Simulation summary

Ti4Os3 intermetallic in R-3, rhombohedral | r2SCAN meta-GGA | ρ: 12.16 g/cm3 | energy relative to competing phases: 10 meV/atom | atomization energy per atom: 6.85 eV/atom | total DOS at the Fermi energy: 0.33 per eV per atom
CaC2 (calcium acetylide) in Pa-3, cubic | r2SCAN meta-GGA | ρ: 2.15 g/cm3 | energy relative to competing phases: 156 meV/atom | atomization energy per atom: 5.85 eV/atom [measured: CaC2 (C11 tetragonal, I4/mmm): density = 2.22 g/cm³]
ScInS2 in R-3m | r2SCAN meta-GGA | ρ: 4.10 g/cm3 | energy relative to competing phases: 49 meV/atom | atomization energy per atom: 4.57 eV/atom
calcium magnesium oxide (Ca3MgO) in Pm-3m, cubic | r2SCAN meta-GGA | ρ: 2.19 g/cm3 | energy relative to competing phases: 84 meV/atom | atomization energy per atom: 3.40 eV/atom | total DOS at the Fermi energy: 0.52 per eV per atom